Computed values

Compound; Symmetry; Method; Remark; Bulk modulus K [GPa]
Mg₂V₂IBr₇; Cm; PET-OMat-S+D3(BJ) (machine-learned potential); not the ground state; 20